rVV10 predicts that a two-dimensional (2D) nanosheet of Bi2Sb4STe8 in Cm (2L) has a cleaving energy of 0.4 J/m².
r2SCAN predicts that the rubidium calcium chloride(100) surface in P4/mbm (thickness t = 11.0 Å) has an ionization energy of 7.4 eV.
HSE06 predicts that the Zn5Au(001) surface in P21/m (thickness t = 11.3 Å) (remark: doubtful) has a DOS within ~0.2 eV of E_F of 0.237 states/eV per atom.
HLE17 predicts that Ga replacing vanadium (4-fold site) in VSc2O5 in I-4 (sublattice concentration 1/5) has a total spin magnetic moment of the cell of 3.009 Bohr magnetons and a max. atomic spin moment m_s of 0.877 Bohr magnetons.
PBEsol gives Cd replacing In in Pb3InZr5 in P63/mcm (sublattice concentration 1/4) a DOS within ~0.4 eV of E_F of 0.698 states/eV per atom.
optPBE-vdW gives W replacing Co in B2 FeCo (sublattice concentration 1/16) (remark: doubtful: it includes the strain energy of another functional's geometry) a substitution energy E_sub of 1.1 eV.
HSE06 predicts that the (10-10) surface of LaRu2NiGa4 in R-3m (4.8 Å film) has a vacuum work function of 4.2 eV.
HSE06 predicts that Zr3Pb2O8 in C2/m has a theoretical band gap E_g of 4.6 eV.
r2SCAN+rVV10 gives Rh substituting for Ni in Ni2SiO4 in Fd-3m (1 in 16) (remark: doubtful: the run may have ended in a false, metastable or unconverged electronic or spin state) a theoretical largest E_g near the Fermi energy of 1.294 eV.
PBEsol predicts that ZnAgCr4Te4Se4 in Imm2 has a net magnetic moment μ of 0.8 μB/atom.
r2SCAN predicts that AlIn8As9 in Cm (middle pair) has a defect pairing energy (negative when pairing is favourable) of -0.053 eV.
HSE06 gives a neutral Ti monovacancy (next to 8 Cu and 4 Ti) in Cu4AgTi3 in Pmm2 (32-atom supercell, referenced to the pure elements) (remark: doubtful: it includes the strain energy of another functional's geometry) a formation energy E_f of 1.5 eV.
r2SCAN gives a neutral Se-on-S antisite (site 1 of 9) in a sheet of W2Mo3S9Se (30-atom cell) (remark: doubtful) an ionization energy of 5.8 eV.
HSE06 predicts that Al4InAsSb4 in R3m has a unit-cell parameter a of 4.346 Å, a lattice parameter c of 53.34 Å, a calculated density of 4.480 g/cm3, a mean NN distance of 2.627 Å and a shortest interatomic distance of 2.472 Å.
r2SCAN predicts that the Fe3C-type Pt3Si(100) surface (thickness t = 5.5 Å) has a mean NN distance of 2.331 Å, a vertical distance between the film's topmost and bottommost nuclei of 4.426 Å and a shortest interatomic distance of 2.274 Å.
r2SCAN+SOC gives Na substituting for Ta in TaMoN in P4/nmm (1 in 8) a DOS within ~0.4 eV of E_F of 0.295 states/eV per atom.